DFT results

crystal & space group & case & method & remark & computed VBM–CBM gap [eV] \\
\hline
tetragonal ScZr$_2$Zn$_3$ intermetallic & No. 123 & - & HSE12s & - & 0.00 \\
La2PdNiSb2 & P-6m2 & - & PBEsol+DMFT & - & 0.00 \\
monoclinic Zr$_4$Zn$_2$S (zirconium zinc sulfide) & No. 12 & (100)-oriented surface, 4.4 Å film & r²SCAN & - & 0.00 \\
Ba2BiSbO6 & C2/m & - & LDA & - & 1.80 \\
hexagonal TiFeP (titanium iron phosphide) & No. 189 & (10$\bar{1}$0)-oriented surface, 20.4 Å film & PBEsol & - & 0.00 \\
monoclinic Ge$_2$BiSbSe$_5$ & No. 8 & - & HSE06 & - & 0.58 \\
tetragonal YSc$_2$Ni$_3$ intermetallic & No. 123 & - & HSE12s & - & 0.00 \\
MoTiV$_2$O$_8$ & Cmm2, #35 & - & HSE06 & doubtful & 0.50 \\
Ge2Si3 & C2/c & - & GLLB-SC & - & 0.93 \\
orthorhombic Ti$_3$Ni intermetallic & No. 63 & (001)-oriented surface, 8.2 Å film & LDA & - & 0.00 \\
orthorhombic Tl$_2$O$_2$ClBr & No. 25 & two-dimensional structure, 3 layers & LAK & - & 0.81 \\
monoclinic Rb$_2$SrZn$_2$Se$_2$S$_2$ & No. 8 & - & GW (G₀W₀@HSE06) & - & 3.56 \\
LaYRhCu & F-43m & - & PBEsol+DMFT & - & 0.00 \\
Sc5ZrN6 & C2/m & (010) surface, 9.5 Å film & PBEsol & - & 0.00 \\
MgCdTi2N4 & Pc & - & HSE06 & - & 3.40 \\
tetragonal YPd$_2$Zn$_4$ intermetallic & No. 136 & - & TASK & - & 0.00 \\